Computed values

Crystal & Space group & Case & Theory & Remark & Result & observed \\
\hline
orthorhombic perovskite lanthanum yttrium oxide & - & (001) biaxial strain, ε = +2.4% & r2SCAN & - & strain energy E$_{s}$ 12.15 meV per atom; half-trace of the in-plane stress tensor (compression negative) 5.162 GPa & - \\
β-ZrSi & Cmcm & +2.4% uniaxial strain along [010] & AM05 & without LO-TO splitting & highest optical phonon frequency at Γ 415 1/cm & - \\
ordered Cd$_{0.5}$Hg$_{0.5}$S & R3m & - & r2SCAN & - & volume per atom 25.7 Å³ per atom & - \\
NbTa5C6 & P-3m1 & - & WC & - & N(E) within ~0.4 eV of E$_{F}$ 0.329 states/eV per atom & - \\
FeB-type TiSi & Pnma & - & LDA & - & volume per atom 14.1 Å³ per atom & - \\
MgBaS$_{2}$ & Cmcm & - & evGW0@r2SCAN & - & computed band gap E$_{g}$ 3.86 eV & - \\
ordered Cs$_{0.5}$K$_{0.5}$LiS & P4mm & - & TASK & doubtful & CBM effective mass 0.68 m₀ & - \\
Ti$_{4}$CO & P2/m & - & HSE06 & - & N(E) within ~0.2 eV of E$_{F}$ 0.500 states/eV per atom & - \\
SnIrTe$_{4}$ & C2/m & +3% [001] uniaxial strain & PET-OMAD-S (machine-learned potential) & - & volume per atom 26.9 Å³ per atom & - \\
ScCaSb & P4/nmm & - & r2SCAN & - & volume per atom 27.2 Å³ per atom & - \\
Zn$_{3}$Mg$_{3}$S$_{2}$Se$_{4}$ & Cm & - & PBEsol+U & - & directionally averaged hole effective mass (harmonic mean) 0.495 m₀ & - \\
ordered InP$_{0.8}$Sb$_{0.2}$ & Imm2 & - & PBEsol & - & B$_{0}$ 60 GPa & - \\
IrNaRb$_{2}$O$_{6}$ & Fm$\bar{3}$m & - & SevenNet-0 (machine-learned potential) & - & formation energy -0.98 eV atom⁻¹ & - \\
NiFe$_{2}$Re & P4/mmm & pressure: 2.5 GPa & WC & doubtful: it relaxed to a cell whose proportions differ from the given one's by over 8% & net magnetization 0.33 μB/atom & - \\
ZnV$_{2}$N & P6$_{3}$/mmc & - & SG4 & - & N(E) within ~0.2 eV of E$_{F}$ 0.672 states/eV per atom & - \\
Ga4AlAs4N & P1 & - & PBEsol & - & volume per atom 19.7 Å³ per atom & - \\
VZrTi$_{2}$Ge$_{2}$ & P$\bar{4}$m2 & - & PBEsol & - & N(E) within ~0.2 eV of E$_{F}$ 0.873 states/eV per atom & - \\
Ga$_{2}$ZnSe$_{3}$S & Cm & - & HISS+SOC & - & B$_{0}$ 50 GPa & - \\
Sr3Al2As4 & C2/c & - & PBEsol & - & volume per atom 26.3 Å³ per atom & - \\
Ga$_{2}$MnCr$_{3}$ & P4mm & - & MACE-MPA-0 (machine-learned potential) & - & G$_{VRH}$ 95.26 GPa; polycrystalline Young's modulus (Hill) 230.5 GPa; single-crystal elastic constant C11 217.7 GPa; single-crystal elastic constant C12 78.52 GPa; single-crystal elastic constant C13 84.75 GPa; single-crystal elastic constant C33 266.2 GPa & - \\
silicon carbide & C2/m & -2.4% [100] uniaxial strain & HSE06 & - & lattice parameter a 9.862 Å; b 3.089 Å; length of lattice vector c 5.596 Å; ρ 3.161 g/cm^3; avg. NN distance r$_{NN}$ 1.735 Å; minimum first-shell coordination distance d$_{min}$ of Si 1.889 Å & unstrained SiC (6H, P63mc): density 3.211 g/cm³ (293 K) \\
ordered ZnGe$_{0.5}$Si$_{0.5}$P$_{2}$ & I$\bar{4}$ & - & r2SCAN & - & CBM effective mass 0.51 m₀ & - \\
MnNi3Ga2 & P-3m1 & -0.75% biaxial strain in the (0001) plane & r2SCAN & - & lattice parameter a 4.038 Å; length of lattice vector c 5.052 Å; ρ 8.622 g/cm^3; avg. NN distance r$_{NN}$ 2.447 Å; minimum first-shell coordination distance d$_{min}$ of Ni 2.411 Å; d$_{max}$ from Ni to its first coordination shell 3.023 Å & - \\
BiAg$_{3}$Se$_{4}$ & P$\bar{4}$3m & - & HSE06 & - & ν (Hill average) 0.381; v$_{L}$ (polycrystal) 3.076 km/s; v$_{t}$ (polycrystal) 1.347 km/s; θ$_{D}$^el 148.1 K & - \\